[DFT (r2SCAN)] V2CoIr2CuAl2 (P-4m2): DOS at E_F = 0.28 per eV per atom